Formula & Case & Theory & Remark & Result \\
\hline
C-type yttrium(III) oxide & nearest-neighbor H$_{\mathrm{i}}$–H$_{\mathrm{i}}$ pair, charge +1, spin 1/2, about C1 symmetry, nucleus: O with 4 Y at 2.26 to 2.32 Å and 1 H at 2.43 Å, 2.43 Å from the atom with the most spin & DFT-HSE06 & this charge is never the stable one & ¹⁷O A-tensor eigenvalue of smallest magnitude -6.08 MHz; intermediate-magnitude principal value of the ¹⁷O hyperfine tensor -6.20 MHz; largest-magnitude principal value of the ¹⁷O hyperfine tensor -41.1 MHz; core contribution to the ¹⁷O Fermi contact term 9.81 MHz \\
cubic diamond (carbon) & point defect Mo$_{\mathrm{C}}$, charge +1, spin 1/2, about C2v symmetry, nucleus: C with 4 C at 1.52 to 1.55 Å, 3.91 Å from the atom with the most spin, mean of 4 alike & PBEsol on HSE06 geometries & - & A$_{iso}$(¹³C) 2.50 MHz; dipolar ¹³C hyperfine coupling constant T (A∥ = a$_{iso}$ + 2T) 0.65 MHz; local spin population from Voronoi analysis 0.003 electrons \\
clean Si$_{0.5}$Ge$_{0.5}$(100)-p(2×2) with buckled dimers & surface Si atom (bonded to Si and 2 Ge, and to O of the adsorbate; 0.5 Å below the adsorbate-free surface's top heavy atom) beside intact adsorbed O3, θ = 0.82 nm⁻² & HSE06 ΔSCF on r2SCAN+rVV10 geometries & one random arrangement of the alloy; at best metastable, as a reacted form is lower & E$_B$(Si 2p3/2) (adsorbate-free surface E$_{vac}$ = 0, calibrated to one experimental line) 104.64 eV; XPS chemical shift of Si 2p3/2 from the substrate component 0.42 eV \\
4H-carborundum & point defect Os$_{\mathrm{Si}}$, 4H polytype, charge +1, spin 1/2, on the quasi-cubic site of Si, about Cs symmetry, nucleus: Os with 4 C at 1.95 to 1.98 Å, part of the defect and with the most spin & DD-PBE0 on HSE06 geometries & transition-metal guests' couplings missed their lab check; the orbital term is left out, and may be large; the isotropic part lacks core polarization & b(¹⁸⁹Os) (with A∥ = a + 2b) -64.5 MHz \\